Simulation summary

HSE06-D3(BJ)//r2SCAN+rVV10 gives the ligand transfer Cl* + CH3COOH → CH3COO* + HCl, which hands CH3COO to a top Mg atom (originally bonded to 5 Cl) on MgCl2(10-14) surface (1.56 nm² supercell) (remark: r2SCAN+rVV10 missed its lab check on barriers) an intrinsic barrier from the adsorbed state of 0.87 eV, a transition-state energy relative to the separated reactants of -0.25 eV, a reverse reaction barrier with the products still adsorbed of 0.01 eV and an overall activation barrier including product desorption (maximum energy increase from any state to a subsequent one) of 1.17 eV.

rev-vdW-DF2//r2SCAN+rVV10 predicts that the reaction PH2* → PH* + H* (decomposition of an adsorbed fragment; the group's H moves to a surface Ge atom that is two bonds from its site, and its P atom bonds to a surface Ge atom that is two bonds from its site) at the two atoms of one dimer (Ge-PH2 and Ge-H) on otherwise clean Ge(001)-2×1, strained by −3.0% in its plane (2.41 nm² cell) (remark: r2SCAN+rVV10 missed its lab check on barriers; may be too high, as neighbouring dimers tilt alike at a saddle) has an activation energy of 1.16 eV and a ΔE‡_rev of 0.71 eV.

RPBE//r2SCAN+rVV10 predicts that the reaction Zn(C2H5)2(g) + H* → ZnC2H5* + C2H6(g) (exchange with a surface group; the molecule's C atom bonds to the surface group's H atom, and the rest of the molecule stays on the surface) at a surface P atom on slab of In0.5Ga0.5P(001)-2×2 with an adlayer of H atoms (singly H-terminated dimers, 1.28 nm² in-plane cell) (remark: not checked against measurements; one random arrangement of the alloy) has a barrier height ΔE‡ referenced to the adsorbed reactant state of 0.66 eV, a transition-state energy relative to the separated reactants of 1.05 eV, an E(TS) − E(adsorbed products) of 1.60 eV and an overall Ea (max. rise from any state to a later state, incl. desorption) of 1.05 eV.

RPBE//r2SCAN+rVV10 predicts that the etch step (*O)3Si(OH) + HF(g) + HF(g) → (*O)2SiF(OH) + *OH + HF(g) (HF breaking the Si-O back bond, with a second HF as the proton's relay) on amorphous SiO2 with 4.1 OH per nm² (at a site where one Si atom starts bonded to O at 1.59, O at 1.61, O at 1.64, O at 1.65 Å, 1.45 nm² cell) (remark: r2SCAN+rVV10 missed its lab check on barriers; a higher saddle may lie on the way; one patch of a glass that a learned potential made; one site of one small amorphous model; the saddle covers only part of the step; the surface is metastable, as it has a lower form) has an intrinsic barrier from the adsorbed state of 1.44 eV.